Calculated properties

methylated a-SiO2 (SiOCH model) with 2.8 Si-CH3 and 1.4 OH per nm², H2 adsorbed on a full inhibitor layer of methanesulfonic acid (bound by MeSO3H + OH* → CH3SO3* + H2O; 0.7 per nm²), 1.45 nm² cell, gas at 10 Pa; transition-state theory on rev-vdW-DF2//r2SCAN+rVV10 (remark: r2SCAN+rVV10 missed its lab check on layers' densities and losses; one patch of a glass that a learned potential made; the slab may have a lower form); log10 θ_eq of the intact molecule at 250 °C, neglecting reactions -6.7
amorphous Si3N4 with 4.3 NH2 and 4.3 NH per nm², tetrakis(dimethylamido)hafnium adsorbed on a full inhibitor layer of acetic acid (bound by AcOH + NH2* → C2H3O2* + NH3; 4.3 per nm²), less one molecule per cell,, 1.16 nm² cell, gas at 10 Pa; transition-state theory on optB88-vdW//r2SCAN+rVV10 (remark: not checked against measurements; one patch of a glass that a learned potential made; the slab has a lower form; with estimated vibrations); log10 θ_eq of the intact molecule at 250 °C, neglecting reactions -5.7
amorphous HfO2 film surface with an areal OH density of 6.7/nm², (cyclopentadienyl)tris(dimethylamido)hafnium adsorbed on a full inhibitor layer of methanethiol (bound by MeSH + OH* → CH3S* + H2O; 3.3 per nm²), less one molecule per cell,, 1.19 nm² cell, gas at 10 Pa; transition-state theory on HSE06-D3(BJ)//r2SCAN+rVV10 (remark: not checked against measurements; one patch of a glass that a learned potential made; with estimated vibrations); log10 θ_eq of the intact molecule at 250 °C, neglecting reactions -1.7
clean (110) surface of tungsten, bis(tert-butylimido)bis(dimethylamido)molybdenum adsorbed on a full inhibitor layer of (dimethylamino)trimethylsilane (bound by SiMe3(NMe2) → SiC5H14N* + ½ H2; 2.0 per nm²), 1.48 nm² cell, gas at 10 Pa; transition-state theory on r2SCAN+rVV10 (remark: not checked against measurements; with estimated vibrations); log10 θ_eq of the intact molecule at 250 °C, neglecting reactions -10.0
clean (0001) surface of ruthenium, bis(ethylcyclopentadienyl)ruthenium adsorbed on a full inhibitor layer of pivalic acid (bound by tBuCOOH → C5H9O2* + ½ H2; 3.8 per nm²), less one molecule per cell,, 1.57 nm² cell, gas at 10 Pa; transition-state theory on optB88-vdW//r2SCAN+rVV10 (remark: not checked against measurements; the inhibitors move aside, over an unknown barrier; with estimated vibrations); log10 θ_eq of the intact molecule at 250 °C, neglecting reactions -7.4
amorphous Al2O3 film surface with an areal OH density of 7.2/nm², trimethylaluminium adsorbed on a full inhibitor layer of bis(dimethylamino)dimethylsilane (bound by SiMe2(NMe2)2 + H* → SiC4H12N* + C2H7N; 1.8 per nm²), 1.11 nm² cell, gas at 10 Pa; transition-state theory on HSE06-D3(BJ)//r2SCAN+rVV10 (remark: not checked against measurements; one patch of a glass that a learned potential made; the slab has a lower form; with estimated vibrations); log10 θ_eq of the intact molecule at 250 °C, neglecting reactions -0.1
clean (111) surface of copper, HfCl4 adsorbed on a full inhibitor layer of hexafluoroacetylacetone (enol) (bound by Hhfac → C5HO2F6* + ½ H2; 2.7 per nm²), 1.48 nm² cell, gas at 10 Pa; transition-state theory on optB88-vdW//r2SCAN+rVV10 (remark: not checked against measurements; with estimated vibrations); log10 θ_eq of the intact molecule at 250 °C, neglecting reactions -8.5
pristine TiN(100), MoO2Cl2 adsorbed on a full inhibitor layer of acetylacetone (enol) (bound by Hacac → C5H7O2* + ½ H2; 3.4 per nm²), less one molecule per cell,, 1.78 nm² cell, gas at 10 Pa; transition-state theory on optB88-vdW//r2SCAN+rVV10 (remark: not checked against measurements; it binds more strongly between the inhibitors; the adsorbed precursor is ionized, so this holds only at about one per cell; with estimated vibrations); log10 θ_eq of the intact molecule at 400 °C, neglecting reactions -5.3